{"formula": "amorphous In-Zn-O with In:Zn = 5:1", "case": "In atom (bonded to 6 O; 3.63 Å from the defect) at an O vacancy (charge +2; the missing O was bonded to 2 In and 1 Zn; nearest metals Zn at 2.1 Å, In at 2.5 Å, In at 2.5 Å, Zn at 2.6 Å and In at 3.4 Å)", "xc": "r²SCAN", "remark": "such values missed their lab check, which had only other elements; a learned potential made the glass; the sign means little, as η is near 1", "¹¹⁵In nuclear quadrupole coupling constant (C_Q) [MHz]": 134, "electric-field-gradient (EFG) asymmetry η": 1}